Computed values

formula & symmetry & system & functional & result \\
\hline
tetragonal LiCu$_4$PAs$_2$ & P4/mmm & at a pressure of 16 GPa & DFT-PBEsol & volume per atom 15.2 Å3/atom \\
hexagonal ordered Ta$_{0.5}$Nb$_{0.5}$N & P$\bar{6}$m2 & - & DFT (LDA) & density of states N(E) averaged over approximately E$_F$ ± 0.2 eV 0.082 states/eV per atom \\